Relaxed structures from a DFT study of the reaction O-La(C5H5)2* + O3 → O-La(C5H5)(C5H5O3)* (oxidant's insertion; following O-H* + LaCp3 → O-La(C5H5)2* + CpH; the grafted La is bonded to two O and two OH of the surface) on α-cristobalite SiO2(101) with 4.9 single silanols per nm²

They can include metastable forms and reference structures, such as a clean host or a free molecule. Learned potentials proposed many of the starting structures, and made any amorphous part.

A slab (C10H25LaO64Si32), relaxed in r2SCAN+rVV10 with the first 40 atoms held:
132
Lattice="12.8567 0 0 -2.0524 12.6918 0 0 0 27.5" pbc="T T F"
H 7.08 2.814 6
H 3.353 5.987 6
H -0.375 9.16 6
H 8.755 12.333 6
H 1.73 0.184 6.474
H 10.859 3.357 6.474
H 7.132 6.53 6.474
H 3.405 9.703 6.474
O 5.86 1.102 7.332
O 2.133 4.275 7.332
O 11.262 7.448 7.332
O 7.535 10.621 7.332
Si 6.589 2.542 7.355
Si 2.862 5.715 7.355
Si -0.866 8.888 7.355
Si 8.264 12.061 7.355
Si 2.254 0.294 7.843
O 9.266 0.518 7.774
Si 11.383 3.467 7.843
O 5.539 3.691 7.774
Si 7.656 6.64 7.843
O 1.812 6.864 7.774
Si 3.929 9.813 7.843
O 10.942 10.037 7.774
O 0 2.816 7.898
O 9.129 5.989 7.898
O 5.402 9.162 7.898
O 1.675 12.335 7.898
Si 5.232 0.017 8.345
O 2.383 1.84 8.29
Si 1.505 3.19 8.345
O 11.512 5.013 8.29
Si 10.634 6.363 8.345
O 7.785 8.186 8.29
Si 6.907 9.536 8.345
O 4.058 11.358 8.29
O 7.806 2.577 8.414
O 4.078 5.75 8.414
O 0.351 8.923 8.414
O 9.48 12.096 8.414
Si 5.373 4.894 8.844
Si 1.652 8.064 8.849
Si 9.106 1.72 8.854
O 10.407 2.676 8.865
O 6.682 5.842 8.864
O 2.951 9.024 8.864
Si 10.777 11.238 8.85
O -0.772 12.187 8.866
O 5.299 0.638 9.833
O 1.529 3.804 9.839
O 10.661 6.964 9.843
O 6.921 10.193 9.82
O 5.113 4.331 10.325
O 1.472 7.484 10.344
O 10.561 10.654 10.342
O 8.923 1.15 10.356
O 5.544 8.45 11.204
O 1.745 11.705 11.226
Si 4.586 0.431 11.259
O 0.077 2.14 11.256
Si 0.893 3.546 11.301
O 9.251 5.308 11.332
Si 10.045 6.717 11.312
Si 6.282 9.886 11.264
O 3.606 1.656 11.559
O 9.022 7.927 11.639
O -0.115 4.764 11.651
O 5.206 11.036 11.655
Si 5.641 4.497 11.84
Si 9.396 1.325 11.896
O 7.112 3.833 11.929
Si 1.97 7.697 11.869
Si 11.061 10.845 11.868
O 10.869 0.725 12.138
O 3.446 7.094 12.1
O -0.321 10.206 12.055
O 2.08 9.272 12.231
O 9.455 2.873 12.348
O 5.819 6.051 12.264
Si 1.214 10.626 12.3
O -1.662 12.402 12.261
O 5.73 0.386 12.43
Si 12.42 1.096 12.387
O 2.028 3.514 12.444
Si 8.609 4.252 12.373
O 11.213 6.735 12.426
Si 4.997 7.435 12.353
O 7.452 9.924 12.377
Si 5.014 12.207 12.746
O 8.347 0.486 12.808
Si 3.378 2.683 12.825
O 4.617 3.749 12.821
Si -0.302 5.895 12.801
O 0.932 6.942 12.837
Si 8.767 9.061 12.763
O 10.037 10.062 12.847
O 8.659 4.957 13.838
O 5.203 8.158 13.804
O 1.449 11.351 13.752
O -0.24 1.745 13.865
H 6.995 2.512 13.897
H 0.671 1.805 14.186
O 3.269 1.885 14.184
H 6.104 8.134 14.156
O 8.398 8.368 14.188
O 4.683 11.565 14.223
H 12.154 4.327 14.342
O -0.416 5.242 14.272
H 4.76 10.606 14.304
H 8.809 7.519 14.387
H 1.052 10.951 14.537
H 8.266 4.447 14.559
C 6.795 2.417 14.953
H 5.186 3.921 15.288
La 4.718 0.561 15.393
H 8.17 0.776 15.579
C 5.827 3.147 15.683
C 7.387 1.476 15.832
H -0.51 11.756 15.973
H 1.494 9.967 16.349
C 0.377 11.893 16.579
C 1.431 10.968 16.76
C 5.807 2.642 16.996
C 6.772 1.611 17.089
C 2.709 0.337 17.37
H 2.087 1.216 17.459
C 2.36 11.533 17.662
H 5.175 2.997 17.798
H 7.007 1.039 17.975
H 3.262 11.059 18.023
C 3.924 0.106 18.05
H 4.391 0.774 18.757

A slab (C10H25LaO67Si32), relaxed in r2SCAN+rVV10 with the first 40 atoms held:
135
Lattice="12.8567 0 0 -2.0524 12.6918 0 0 0 27.5" pbc="T T F"
H 7.08 2.814 6
H 3.353 5.987 6
H -0.375 9.16 6
H 8.755 12.333 6
H 1.73 0.184 6.474
H 10.859 3.357 6.474
H 7.132 6.53 6.474
H 3.405 9.703 6.474
O 5.86 1.102 7.332
O 2.133 4.275 7.332
O 11.262 7.448 7.332
O 7.535 10.621 7.332
Si 6.589 2.542 7.355
Si 2.862 5.715 7.355
Si -0.866 8.888 7.355
Si 8.264 12.061 7.355
Si 2.254 0.294 7.843
O 9.266 0.518 7.774
Si 11.383 3.467 7.843
O 5.539 3.691 7.774
Si 7.656 6.64 7.843
O 1.812 6.864 7.774
Si 3.929 9.813 7.843
O 10.942 10.037 7.774
O 0 2.816 7.898
O 9.129 5.989 7.898
O 5.402 9.162 7.898
O 1.675 12.335 7.898
Si 5.232 0.017 8.345
O 2.383 1.84 8.29
Si 1.505 3.19 8.345
O 11.512 5.013 8.29
Si 10.634 6.363 8.345
O 7.785 8.186 8.29
Si 6.907 9.536 8.345
O 4.058 11.358 8.29
O 7.806 2.577 8.414
O 4.078 5.75 8.414
O 0.351 8.923 8.414
O 9.48 12.096 8.414
Si 5.373 4.895 8.844
Si 1.652 8.065 8.849
Si 9.106 1.72 8.853
O 10.407 2.675 8.865
O 6.682 5.843 8.864
O 2.951 9.025 8.864
Si 10.777 11.238 8.85
O -0.772 12.187 8.865
O 5.301 0.632 9.835
O 1.528 3.804 9.839
O 10.659 6.966 9.842
O 6.921 10.194 9.82
O 5.116 4.332 10.326
O 1.472 7.484 10.343
O 10.561 10.654 10.342
O 8.92 1.149 10.355
O 5.54 8.455 11.204
O 1.737 11.715 11.24
Si 4.586 0.437 11.261
O 0.075 2.143 11.256
Si 0.891 3.548 11.302
O 9.248 5.311 11.332
Si 10.044 6.72 11.312
Si 6.281 9.889 11.263
O 3.612 1.669 11.549
O 9.022 7.931 11.64
O -0.115 4.768 11.65
O 5.206 11.042 11.652
Si 5.642 4.502 11.841
Si 9.396 1.326 11.893
O 7.112 3.835 11.936
Si 1.97 7.698 11.868
Si 11.061 10.847 11.868
O 10.868 0.721 12.133
O 3.447 7.095 12.098
O -0.322 10.206 12.055
O 2.081 9.274 12.227
O 9.458 2.874 12.343
O 5.821 6.056 12.262
Si 1.212 10.625 12.304
O -1.661 12.405 12.259
O 5.728 0.391 12.435
Si 12.418 1.096 12.385
O 2.026 3.515 12.446
Si 8.611 4.253 12.374
O 11.212 6.737 12.424
Si 4.997 7.439 12.353
O 7.45 9.928 12.377
Si 5.015 12.211 12.744
O 8.346 0.491 12.808
Si 3.379 2.688 12.819
O 4.615 3.758 12.822
Si -0.303 5.899 12.801
O 0.932 6.945 12.836
Si 8.766 9.065 12.764
O 10.035 10.067 12.846
O 8.671 4.956 13.839
O 5.202 8.161 13.803
O 1.445 11.337 13.766
O -0.251 1.744 13.864
H 6.988 2.528 13.91
H 0.657 1.814 14.189
O 3.277 1.877 14.172
H 6.099 8.127 14.165
O 8.395 8.377 14.19
O 4.678 11.57 14.221
O -0.413 5.249 14.273
H 4.782 10.615 14.318
H 12.126 4.345 14.353
H 8.825 7.543 14.409
H 1.098 10.886 14.548
H 8.283 4.45 14.566
C 6.785 2.421 14.964
H 5.167 3.913 15.309
La 4.729 0.558 15.371
H 8.17 0.784 15.579
C 5.81 3.138 15.698
C 7.381 1.476 15.836
H -0.52 11.816 16.029
H 1.434 9.963 16.352
C 0.381 11.926 16.619
C 1.42 10.968 16.759
C 5.79 2.621 17.007
C 6.762 1.595 17.092
C 2.762 0.351 17.407
H 2.156 1.235 17.542
C 2.383 11.49 17.641
H 5.157 2.967 17.812
H 7.002 1.019 17.974
H 3.269 10.98 17.992
C 3.976 0.065 18.077
H 4.47 0.702 18.793
O 0.326 10.43 19.587
O 1.242 9.557 19.756
O 0.572 11.603 20.004

A slab (C10H25LaO67Si32), relaxed in r2SCAN+rVV10 with the first 40 atoms held:
135
Lattice="12.8567 0 0 -2.0524 12.6918 0 0 0 27.5" pbc="T T F"
H 7.08 2.814 6
H 3.353 5.987 6
H -0.375 9.16 6
H 8.755 12.333 6
H 1.73 0.184 6.474
H 10.859 3.357 6.474
H 7.132 6.53 6.474
H 3.405 9.703 6.474
O 5.86 1.102 7.332
O 2.133 4.275 7.332
O 11.262 7.448 7.332
O 7.535 10.621 7.332
Si 6.589 2.542 7.355
Si 2.862 5.715 7.355
Si -0.866 8.888 7.355
Si 8.264 12.061 7.355
Si 2.254 0.294 7.843
O 9.266 0.518 7.774
Si 11.383 3.467 7.843
O 5.539 3.691 7.774
Si 7.656 6.64 7.843
O 1.812 6.864 7.774
Si 3.929 9.813 7.843
O 10.942 10.037 7.774
O 0 2.816 7.898
O 9.129 5.989 7.898
O 5.402 9.162 7.898
O 1.675 12.335 7.898
Si 5.232 0.017 8.345
O 2.383 1.84 8.29
Si 1.505 3.19 8.345
O 11.512 5.013 8.29
Si 10.634 6.363 8.345
O 7.785 8.186 8.29
Si 6.907 9.536 8.345
O 4.058 11.358 8.29
O 7.806 2.577 8.414
O 4.078 5.75 8.414
O 0.351 8.923 8.414
O 9.48 12.096 8.414
Si 5.374 4.895 8.844
Si 1.652 8.064 8.849
Si 10.777 11.238 8.85
Si 9.106 1.72 8.853
O 10.407 2.675 8.865
O 6.682 5.843 8.864
O 2.951 9.025 8.864
O -0.772 12.187 8.865
O 5.302 0.634 9.835
O 1.527 3.804 9.84
O 10.655 6.965 9.843
O 6.921 10.196 9.819
O 5.12 4.331 10.327
O 1.474 7.482 10.342
O 10.562 10.654 10.341
O 8.919 1.146 10.354
O 5.541 8.457 11.202
O 1.736 11.718 11.239
Si 4.586 0.439 11.26
O 0.071 2.146 11.258
Si 0.888 3.551 11.302
O 9.246 5.314 11.338
Si 10.042 6.723 11.315
Si 6.281 9.892 11.262
O 3.613 1.672 11.548
O -0.115 4.772 11.65
O 9.022 7.934 11.645
O 5.205 11.044 11.649
Si 5.645 4.503 11.842
Si 9.396 1.323 11.891
O 7.113 3.834 11.943
Si 1.973 7.699 11.867
Si 11.063 10.849 11.867
O 10.867 0.716 12.129
O 3.449 7.096 12.1
O -0.321 10.206 12.053
O 2.084 9.276 12.222
O 9.461 2.871 12.338
O 5.825 6.058 12.26
Si 1.213 10.626 12.301
O -1.657 12.408 12.254
O 5.727 0.393 12.436
Si 12.416 1.095 12.384
O 2.024 3.516 12.445
Si 8.614 4.25 12.377
O 11.213 6.741 12.425
Si 5 7.44 12.353
O 7.449 9.932 12.375
Si 5.013 12.211 12.743
O 8.345 0.491 12.808
Si 3.379 2.693 12.816
O 4.615 3.762 12.823
Si -0.302 5.903 12.801
O 0.934 6.948 12.836
Si 8.766 9.073 12.766
O 10.037 10.072 12.846
O 8.681 4.943 13.846
O 5.208 8.162 13.803
O 1.448 11.333 13.765
O -0.259 1.74 13.865
H 6.999 2.511 13.919
H 0.648 1.825 14.188
O 3.278 1.881 14.171
H 6.107 8.129 14.161
O 8.386 8.396 14.195
O 4.675 11.566 14.218
O -0.406 5.254 14.274
H 4.786 10.611 14.312
H 12.087 4.37 14.361
H 8.859 7.6 14.458
H 1.104 10.874 14.544
H 8.292 4.436 14.571
C 6.787 2.405 14.972
H 5.181 3.912 15.306
La 4.715 0.56 15.37
H 8.156 0.759 15.597
C 5.815 3.133 15.699
C 7.371 1.457 15.849
H -0.572 11.898 15.954
H 1.326 10.002 16.353
C 0.305 11.986 16.58
C 1.325 11.012 16.746
C 5.784 2.619 17.009
C 6.746 1.584 17.101
C 2.701 0.423 17.365
H 2.112 1.323 17.465
C 2.264 11.523 17.661
H 5.15 2.973 17.809
H 6.976 1.008 17.986
H 3.133 11.001 18.036
C 3.886 0.122 18.055
O -1.13 11.072 18.493
O -0.099 9.176 18.691
H 4.38 0.756 18.775
O -0.338 10.339 19.163

A slab (C10H25LaO67Si32), relaxed in r2SCAN+rVV10 with the first 40 atoms held:
135
Lattice="12.8567 0 0 -2.0524 12.6918 0 0 0 27.5" pbc="T T F"
H 7.08 2.814 6
H 3.353 5.987 6
H -0.375 9.16 6
H 8.755 12.333 6
H 1.73 0.184 6.474
H 10.859 3.357 6.474
H 7.132 6.53 6.474
H 3.405 9.703 6.474
O 5.86 1.102 7.332
O 2.133 4.275 7.332
O 11.262 7.448 7.332
O 7.535 10.621 7.332
Si 6.589 2.542 7.355
Si 2.862 5.715 7.355
Si -0.866 8.888 7.355
Si 8.264 12.061 7.355
Si 2.254 0.294 7.843
O 9.266 0.518 7.774
Si 11.383 3.467 7.843
O 5.539 3.691 7.774
Si 7.656 6.64 7.843
O 1.812 6.864 7.774
Si 3.929 9.813 7.843
O 10.942 10.037 7.774
O 0 2.816 7.898
O 9.129 5.989 7.898
O 5.402 9.162 7.898
O 1.675 12.335 7.898
Si 5.232 0.017 8.345
O 2.383 1.84 8.29
Si 1.505 3.19 8.345
O 11.512 5.013 8.29
Si 10.634 6.363 8.345
O 7.785 8.186 8.29
Si 6.907 9.536 8.345
O 4.058 11.358 8.29
O 7.806 2.577 8.414
O 4.078 5.75 8.414
O 0.351 8.923 8.414
O 9.48 12.096 8.414
Si 5.373 4.895 8.844
Si 1.652 8.064 8.849
Si 9.105 1.72 8.853
O 10.407 2.675 8.865
O 6.682 5.843 8.864
O 2.951 9.025 8.864
Si 10.777 11.238 8.85
O -0.772 12.187 8.865
O 5.301 0.635 9.834
O 1.527 3.803 9.84
O 10.657 6.965 9.843
O 6.921 10.196 9.819
O 5.119 4.331 10.326
O 1.474 7.483 10.342
O 10.562 10.653 10.341
O 8.919 1.146 10.354
O 5.543 8.454 11.203
O 1.739 11.714 11.235
Si 4.587 0.436 11.26
O 0.072 2.145 11.259
Si 0.889 3.549 11.303
O 9.249 5.311 11.337
Si 10.044 6.721 11.315
Si 6.282 9.89 11.262
O 3.612 1.667 11.552
O 9.023 7.931 11.645
O -0.114 4.77 11.651
O 5.205 11.04 11.652
Si 5.645 4.502 11.841
Si 9.396 1.322 11.892
O 7.114 3.833 11.939
Si 1.974 7.697 11.866
Si 11.064 10.847 11.867
O 10.867 0.715 12.129
O 3.45 7.095 12.097
O -0.319 10.206 12.053
O 2.085 9.274 12.223
O 9.461 2.87 12.339
O 5.825 6.056 12.261
Si 1.215 10.625 12.301
O -1.657 12.406 12.254
O 5.728 0.391 12.433
Si 12.416 1.094 12.385
O 2.025 3.514 12.446
Si 8.614 4.249 12.376
O 11.214 6.739 12.425
Si 5 7.438 12.352
O 7.452 9.93 12.376
Si 5.014 12.209 12.745
O 8.346 0.488 12.809
Si 3.38 2.69 12.818
O 4.615 3.759 12.821
Si -0.3 5.902 12.802
O 0.936 6.946 12.836
Si 8.767 9.07 12.766
O 10.038 10.069 12.846
O 8.679 4.944 13.845
O 5.205 8.161 13.802
O 1.452 11.338 13.76
O -0.26 1.737 13.866
H 7.006 2.505 13.913
H 0.647 1.825 14.189
O 3.28 1.883 14.175
H 6.103 8.128 14.162
O 8.391 8.391 14.195
O 4.675 11.566 14.22
O -0.404 5.255 14.276
H 4.775 10.609 14.309
H 12.078 4.375 14.365
H 8.849 7.582 14.444
H 1.102 10.893 14.544
H 8.287 4.437 14.568
C 6.794 2.403 14.966
H 5.191 3.916 15.295
La 4.713 0.563 15.378
H 8.155 0.754 15.596
C 5.823 3.136 15.691
C 7.374 1.456 15.846
H -0.575 11.874 15.96
H 1.328 9.993 16.358
C 0.311 11.97 16.573
C 1.322 11.006 16.744
C 5.789 2.625 17.002
C 6.747 1.587 17.098
C 2.689 0.403 17.374
H 2.1 1.305 17.464
C 2.258 11.517 17.677
H 5.155 2.982 17.801
H 6.972 1.011 17.983
H 3.13 10.999 18.05
C 3.886 0.124 18.052
O -0.502 9.316 18.584
H 4.368 0.755 18.781
O -0.33 10.439 19.169
O 0.814 10.65 19.678

A slab (C10H25LaO67Si32), relaxed in r2SCAN+rVV10 with the first 40 atoms held:
135
Lattice="12.8567 0 0 -2.0524 12.6918 0 0 0 27.5" pbc="T T F"
H 7.08 2.814 6
H 3.353 5.987 6
H -0.375 9.16 6
H 8.755 12.333 6
H 1.73 0.184 6.474
H 10.859 3.357 6.474
H 7.132 6.53 6.474
H 3.405 9.703 6.474
O 5.86 1.102 7.332
O 2.133 4.275 7.332
O 11.262 7.448 7.332
O 7.535 10.621 7.332
Si 6.589 2.542 7.355
Si 2.862 5.715 7.355
Si -0.866 8.888 7.355
Si 8.264 12.061 7.355
Si 2.254 0.294 7.843
O 9.266 0.518 7.774
Si 11.383 3.467 7.843
O 5.539 3.691 7.774
Si 7.656 6.64 7.843
O 1.812 6.864 7.774
Si 3.929 9.813 7.843
O 10.942 10.037 7.774
O 0 2.816 7.898
O 9.129 5.989 7.898
O 5.402 9.162 7.898
O 1.675 12.335 7.898
Si 5.232 0.017 8.345
O 2.383 1.84 8.29
Si 1.505 3.19 8.345
O 11.512 5.013 8.29
Si 10.634 6.363 8.345
O 7.785 8.186 8.29
Si 6.907 9.536 8.345
O 4.058 11.358 8.29
O 7.806 2.577 8.414
O 4.078 5.75 8.414
O 0.351 8.923 8.414
O 9.48 12.096 8.414
Si 5.374 4.896 8.843
Si 9.106 1.72 8.853
O 10.407 2.675 8.866
O 6.683 5.843 8.864
Si 1.652 8.065 8.85
O 2.951 9.025 8.863
Si 10.777 11.238 8.85
O -0.771 12.187 8.865
O 5.299 0.609 9.846
O 1.526 3.805 9.84
O 10.655 6.965 9.843
O 6.926 10.2 9.816
O 5.124 4.333 10.327
O 1.477 7.483 10.343
O 10.553 10.659 10.339
O 8.915 1.147 10.354
O 0.082 2.128 11.247
O 5.539 8.457 11.186
Si 4.589 0.432 11.277
Si 0.881 3.542 11.298
O 9.259 5.304 11.336
Si 10.047 6.72 11.317
Si 6.28 9.89 11.254
O 1.739 11.719 11.318
O 3.63 1.683 11.54
O 5.201 11.043 11.635
O -0.139 4.745 11.653
O 9.014 7.919 11.65
Si 5.65 4.513 11.84
Si 9.398 1.317 11.89
O 7.115 3.837 11.949
Si 1.973 7.689 11.871
Si 11.063 10.842 11.865
O -0.324 10.196 12.027
O 10.869 0.712 12.122
O 3.457 7.094 12.093
O 2.078 9.262 12.239
O 9.454 2.862 12.349
O 5.835 6.066 12.258
Si 5.003 7.445 12.343
O -1.656 12.399 12.262
Si 12.419 1.086 12.378
O 2.02 3.511 12.442
Si 8.621 4.249 12.377
O 11.221 6.742 12.423
O 7.44 9.923 12.376
Si 1.198 10.606 12.356
O 5.733 0.398 12.456
Si 5.018 12.199 12.74
O 8.352 0.476 12.81
Si 3.384 2.703 12.803
O 4.614 3.778 12.822
Si -0.305 5.886 12.802
O 0.956 6.893 12.821
Si 8.761 9.067 12.763
O 10.029 10.063 12.83
O 8.69 4.949 13.843
O 5.217 8.176 13.79
O -0.262 1.75 13.854
H 7.023 2.459 13.873
O 1.368 11.244 13.864
H 6.121 8.149 14.137
H 0.644 1.811 14.185
O 3.298 1.884 14.158
O 8.382 8.396 14.196
O 4.678 11.537 14.208
H 12.139 4.303 14.316
O -0.437 5.221 14.268
H 4.767 10.577 14.276
H 8.875 7.614 14.466
H 0.888 10.651 14.491
H 8.319 4.442 14.575
C 6.815 2.365 14.927
O 0.101 9.004 14.889
La 4.697 0.533 15.329
H 5.237 3.905 15.251
O -1.128 9.172 15.31
O -1.487 10.381 15.514
H 8.166 0.707 15.563
C 5.859 3.121 15.652
C 7.393 1.418 15.813
H -0.54 12.433 16.104
H 1.129 10.359 16.511
C 0.333 12.445 16.739
C 1.226 11.347 16.94
C 5.843 2.64 16.968
C 6.792 1.581 17.068
C 2.858 0.838 17.493
H 2.404 1.816 17.553
H 5.236 3.026 17.772
C 2.232 11.763 17.823
H 7.03 1.025 17.963
C 4.02 0.417 18.18
H 3.048 11.159 18.194
H 4.597 1.007 18.873

A slab (C10H25LaO67Si32), relaxed in r2SCAN+rVV10 with the first 40 atoms held:
135
Lattice="12.8567 0 0 -2.0524 12.6918 0 0 0 27.5" pbc="T T F"
H 7.08 2.814 6
H 3.353 5.987 6
H -0.375 9.16 6
H 8.755 12.333 6
H 1.73 0.184 6.474
H 10.859 3.357 6.474
H 7.132 6.53 6.474
H 3.405 9.703 6.474
O 5.86 1.102 7.332
O 2.133 4.275 7.332
O 11.262 7.448 7.332
O 7.535 10.621 7.332
Si 6.589 2.542 7.355
Si 2.862 5.715 7.355
Si -0.866 8.888 7.355
Si 8.264 12.061 7.355
Si 2.254 0.294 7.843
O 9.266 0.518 7.774
Si 11.383 3.467 7.843
O 5.539 3.691 7.774
Si 7.656 6.64 7.843
O 1.812 6.864 7.774
Si 3.929 9.813 7.843
O 10.942 10.037 7.774
O 0 2.816 7.898
O 9.129 5.989 7.898
O 5.402 9.162 7.898
O 1.675 12.335 7.898
Si 5.232 0.017 8.345
O 2.383 1.84 8.29
Si 1.505 3.19 8.345
O 11.512 5.013 8.29
Si 10.634 6.363 8.345
O 7.785 8.186 8.29
Si 6.907 9.536 8.345
O 4.058 11.358 8.29
O 7.806 2.577 8.414
O 4.078 5.75 8.414
O 0.351 8.923 8.414
O 9.48 12.096 8.414
Si 9.102 1.721 8.848
Si 5.377 4.897 8.844
O 10.408 2.67 8.867
O 6.683 5.847 8.862
Si 1.652 8.064 8.851
O 2.95 9.026 8.863
Si 10.779 11.241 8.852
O -0.77 12.189 8.864
O 1.521 3.787 9.845
O 10.654 6.969 9.842
O 6.938 10.206 9.811
O 5.292 0.585 9.854
O 8.86 1.162 10.344
O 5.162 4.34 10.335
O 1.477 7.481 10.344
O 10.58 10.685 10.356
O 5.482 8.509 11.171
Si 6.263 9.919 11.239
Si 4.581 0.479 11.289
O 0.059 2.179 11.332
Si 0.89 3.572 11.318
O 9.247 5.323 11.341
Si 10.037 6.737 11.314
O 1.68 11.799 11.411
O 3.681 1.781 11.5
O -0.101 4.809 11.635
O 9.006 7.944 11.631
O 5.208 11.102 11.591
Si 9.384 1.33 11.864
Si 5.676 4.563 11.85
Si 1.961 7.72 11.871
Si 11.039 10.88 11.895
O 10.843 0.678 12.007
O 7.124 3.866 12.018
O 3.439 7.119 12.119
O -0.348 10.245 12.132
O 5.855 6.13 12.218
O 2.065 9.302 12.199
O 9.474 2.871 12.333
Si 4.989 7.485 12.336
O -1.703 12.433 12.332
Si 12.349 1.116 12.415
O 2.041 3.567 12.447
Si 8.645 4.26 12.398
O 11.206 6.769 12.426
O 7.41 9.93 12.374
Si 1.189 10.635 12.421
O 5.737 0.43 12.462
Si 5.03 12.232 12.719
O 8.351 0.515 12.819
Si 3.419 2.776 12.784
O 4.616 3.88 12.839
Si -0.314 5.921 12.799
O 0.918 6.976 12.842
Si 8.733 9.076 12.756
O 9.992 10.085 12.836
O 5.219 8.215 13.78
O 12.428 1.84 13.857
O 8.762 4.966 13.858
O 1.433 11.188 13.948
O 3.41 1.914 14.108
H 6.122 8.168 14.129
O -0.479 5.234 14.248
O 8.352 8.383 14.177
O 4.697 11.539 14.172
H -0.434 4.273 14.305
H 4.843 10.586 14.252
H 8.824 7.582 14.43
H -1.246 11.063 14.423
H 7.483 2.306 14.51
H 8.541 4.445 14.636
H 12.44 1.352 14.703
H 0.977 10.69 14.717
H 1.648 0.624 14.871
La 4.737 0.478 15.173
C 6.946 2.171 15.439
H 5.405 3.78 15.38
C -1.095 11.272 15.477
C 1.451 0.04 15.774
C 5.855 2.946 15.898
O 10.4 11.271 15.985
C -0.107 10.393 16.174
H 7.976 0.409 16.332
O 0.28 0.677 16.324
H -0.227 9.323 16.261
C 7.196 1.154 16.392
C 0.575 12.568 16.713
C 0.682 11.183 16.986
O 10.426 12.267 17.009
C 5.418 2.396 17.119
C 6.247 1.289 17.425
H 2.79 0.622 17.487
H 4.601 2.765 17.723
H 1.375 10.775 17.719
H 6.181 0.673 18.312

A slab (C10H25LaO67Si32), relaxed in r2SCAN+rVV10 with the first 40 atoms held:
135
Lattice="12.8567 0 0 -2.0524 12.6918 0 0 0 27.5" pbc="T T F"
H 7.08 2.814 6
H 3.353 5.987 6
H -0.375 9.16 6
H 8.755 12.333 6
H 1.73 0.184 6.474
H 10.859 3.357 6.474
H 7.132 6.53 6.474
H 3.405 9.703 6.474
O 5.86 1.102 7.332
O 2.133 4.275 7.332
O 11.262 7.448 7.332
O 7.535 10.621 7.332
Si 6.589 2.542 7.355
Si 2.862 5.715 7.355
Si -0.866 8.888 7.355
Si 8.264 12.061 7.355
Si 2.254 0.294 7.843
O 9.266 0.518 7.774
Si 11.383 3.467 7.843
O 5.539 3.691 7.774
Si 7.656 6.64 7.843
O 1.812 6.864 7.774
Si 3.929 9.813 7.843
O 10.942 10.037 7.774
O 0 2.816 7.898
O 9.129 5.989 7.898
O 5.402 9.162 7.898
O 1.675 12.335 7.898
Si 5.232 0.017 8.345
O 2.383 1.84 8.29
Si 1.505 3.19 8.345
O 11.512 5.013 8.29
Si 10.634 6.363 8.345
O 7.785 8.186 8.29
Si 6.907 9.536 8.345
O 4.058 11.358 8.29
O 7.806 2.577 8.414
O 4.078 5.75 8.414
O 0.351 8.923 8.414
O 9.48 12.096 8.414
Si 5.375 4.895 8.848
Si 9.105 1.721 8.85
O 10.406 2.675 8.866
O 6.683 5.844 8.864
Si 1.652 8.067 8.852
O 2.955 9.021 8.862
Si 10.779 11.237 8.852
O -0.776 12.193 8.863
O 5.299 0.622 9.84
O 1.515 3.815 9.837
O 10.641 6.96 9.845
O 6.941 10.193 9.816
O 5.144 4.342 10.342
O 1.466 7.496 10.347
O 10.575 10.652 10.344
O 8.904 1.159 10.354
Si 4.538 0.43 11.244
O 0.002 2.185 11.232
O 5.508 8.488 11.201
Si 6.266 9.914 11.244
O 1.67 11.735 11.247
Si 0.839 3.578 11.282
O 9.173 5.354 11.346
Si 10.002 6.749 11.309
O 3.614 1.713 11.504
O -0.141 4.816 11.632
O 9.003 7.982 11.621
O 5.203 11.098 11.569
Si 9.361 1.351 11.894
Si 5.61 4.535 11.877
Si 1.942 7.759 11.875
Si 11.063 10.871 11.873
O 7.069 3.86 12.067
O 3.412 7.131 12.12
O -0.337 10.245 12.126
O 10.822 0.732 12.151
O 2.064 9.324 12.223
O -1.697 12.445 12.228
O 9.434 2.903 12.331
O 5.783 6.094 12.28
O 5.678 0.392 12.445
Si 12.372 1.127 12.363
O 1.961 3.508 12.441
Si 8.59 4.281 12.402
O 11.16 6.75 12.432
Si 4.96 7.481 12.358
O 7.411 9.958 12.383
Si 1.203 10.69 12.429
Si 4.993 12.222 12.698
O 8.289 0.541 12.809
Si 3.337 2.708 12.777
O 4.549 3.801 12.835
Si -0.329 5.944 12.789
O 0.894 6.995 12.833
Si 8.743 9.11 12.755
O 10.002 10.119 12.846
O -0.287 1.782 13.84
O 5.178 8.226 13.799
O 8.741 4.978 13.87
O 1.45 11.333 13.857
H 0.609 2.079 14.043
O 3.222 1.86 14.112
H 6.085 8.213 14.139
O 4.685 11.501 14.143
O 8.378 8.399 14.174
H 4.72 10.532 14.151
O -0.41 5.286 14.264
H 7.127 2.399 14.431
H 11.937 4.479 14.37
H 8.816 7.566 14.376
H 8.413 4.483 14.628
H -1.481 11.835 14.69
La 4.565 0.283 15.028
H -0.175 9.904 15.207
C 6.655 2.14 15.37
H 5.013 3.634 15.531
C -1.388 11.648 15.758
H 1.525 1.03 15.918
C 5.543 2.792 15.95
H 7.857 0.393 16.058
C -0.556 10.401 16.101
C 7.03 1.069 16.218
O 10.147 11.624 16.269
C 1.322 0.149 16.533
H -1.172 9.68 16.645
C 0.548 10.912 16.966
C 5.209 2.107 17.133
C 0.471 12.228 17.197
C 6.13 1.04 17.3
H 1.306 10.257 17.385
O 0.309 0.561 17.451
O 10.362 12.03 17.636
H 4.414 2.377 17.814
H 3.168 0.101 17.863
H 6.168 0.356 18.137
